First-principles data

r2SCAN meta-GGA gives tetragonal (P42/nmc) Hf0.5Zr0.5O2 with La on 12.5% of the cation sites and Mo on 6.25% of the cation sites (stress-free, one quasi-random Hf13Zr13La4Mo2O64 cell) (remark: not checked against measurements; the tetragonal cell is distorted, and is tetragonal only on average) an orientationally averaged ε_∞ of 4.90.

PBE0-D3(BJ)//ωB97X-D3(BJ) predicts that gaseous B(NH2)(NHtBu)2 (name: aminobis(tert-butylamino)borane) (remark: not checked against measurements) has an adiabatic ionisation energy of 7.41 eV.

r2SCAN + harmonic transition-state theory predicts that I migration by the interstitial mechanism in TiAlN2 (space group I41/amd) (at rest I takes a site of N and pushes that atom out, in the slowest direction, along [001]) (remark: not checked against measurements; the small cell strains the interstitial, raising its energy; the small cell strains the saddle, raising its energy; one saddle of the network is mostly a move of host atoms, with an assumed prefactor; a lower path may have been missed; most of the impurity would be trapped at vacancies, so a measured diffusivity would be lower; reaching this path from the most stable site may cost more) has a log10 of the diffusion coefficient in m²/s at 100 °C of -63.9, a log10 of the diffusion coefficient in m²/s at 400 °C of -38.4, a log10 of the diffusion coefficient in m²/s at 800 °C of -26.6, an activation energy for diffusion from the Arrhenius slope at 400 °C of 4.24 eV and a log₁₀ of the diffusivity prefactor in m²/s at 400 °C of -6.7.

LAK on r2SCAN geometries predicts that a Ga atom (bonded to 4 O; 1.72 Å from the defect) at an O vacancy with two H 3.4 and 5.8 Å away (charge +2; as one H on metal and a hydroxyl; the missing O was bonded to 2 Ga and 1 Zn; the metals nearest to the vacant site are Ga at 1.7 Å, Ga at 2.0 Å, Zn at 2.2 Å, Ga at 3.3 Å and Zn at 3.4 Å) in amorphous Ga-Zn oxide (Ga:Zn = 2:1) (remark: such values missed their lab check; a learned potential made the glass; includes a lasting rearrangement of the glass) has a C_Q(⁷¹Ga) of -20.1 MHz.

HSE06 hybrid DFT gives an As–Mg defect pair (As_Si–Mg_Si) in 4H-carborundum (4H polytype, charge 0, spin 1/2, on the quasi-cubic site of Si and the quasi-cubic site of Si, about C1 symmetry, nucleus: C with 3 Si at 1.85 to 1.87 Å and 1 Mg at 2.17 Å, with the most spin) an isotropic ¹³C hyperfine coupling constant of 47.9 MHz, a dipolar part of the ¹³C hyperfine interaction, (A∥ − A_iso)/2 of 52.9 MHz, a local spin population from Voronoi analysis of 0.565 electrons, a site-projected net spin of s character (PAW sphere) of 0.017 electrons and a PAW-sphere p spin population of the atom of 0.298 electrons.

PBEsol on r2SCAN geometries predicts that Ag migration by the vacancy mechanism in Mo3Al (space group Pm-3n) (on Mo's site, paired with a vacancy of Mo) (remark: not checked against measurements) has an impurity–vacancy binding energy (positive if attractive) of 1.35 eV.

r2SCAN+rVV10//rev-vdW-DF2 predicts that the reaction Ru(MeCp)2* → Ru(cyclo[C(CH2)CHCHCHCH])(MeCp)* + H* on Ru(0001) precovered with 10.1 H per nm² (1.59 nm² cell) (remark: the same calculation in rev-vdW-DF2 missed its lab check on clean surfaces' barriers; the search may have missed a lower arrangement of the layer; any barrier to entering the layer is left out) has an E_TS − E(gas-phase reactant) of -0.93 eV.

PBEsol on r2SCAN+rVV10 geometries gives a polar tetragonal (P4mm) PbTiO₃(001) slab between the (001) faces of two short-circuited iron electrodes (17 cation planes thick, ending in TiO2, bcc Fe strained to fit the film, abrupt single-domain model) (remark: the same calculation in HSE06 missed its lab check; carriers spilled into the film in r2SCAN+rVV10, so barriers and fields reflect a pinned band edge, not the interface; electrons in the film probably pin an interface's barrier) an electron barrier height for polarization directed away from the interface of 0.18 eV, an electron injection barrier at the electrode to which the polarization points of -0.30 eV, a hole Schottky barrier height with polarization pointing away from the interface of 1.48 eV and a φ_Bp at the interface where P points from the film into the electrode of 1.96 eV.

RPBE on r2SCAN geometries predicts that Nb-for-Ti substitution in amorphous Ru₅₀Ti₅₀ (mean over sites) (remark: not checked against measurements; a learned potential made the glass; only 1 site gave a value; sites were chosen for an easy hop of the host's atom) has an E_b(solute–V_Ti), neighbouring pair, positive for attraction of -0.03 eV and a barrier to jump into a neighbouring Ti vacancy of 1.05 eV.

rev-vdW-DF2 gives atomic H on H-precovered (2.6 nm⁻²) Ni/Si-terminated NiSi(111) (1.16 nm² cell) (remark: this method missed its lab check on clean surfaces) a formation energy relative to H₂(g) of -0.22 eV and a change in adsorption energy relative to the clean surface (positive = weaker binding) of 0.39 eV.

HISS predicts that an O vacancy holding one H in amorphous In-W oxide (In:W = 14:1) (Fermi level at the conduction band minimum, against ½O2 and ½H2) (remark: a learned potential made the glass; not checked against measurements; single trapped electrons weren't searched, and may be lower in hybrids) has a σ of the defect formation energy E^f over all sampled sites for q = +1 of 0.42 eV.

r2SCAN meta-GGA gives Te on O's site in bixbyite In2O3 (space group Ia-3) (net spin 0 μB at charge +4 and 1 μB at charge +3) (remark: it has rearranged away from the named sites; one charge is never the lowest (negative U); the host also self-traps holes; such barriers missed their lab check, and real ones can be far lower) an E_b,p (classical, CC diagram, q = +3 before capture) of 0.00 eV.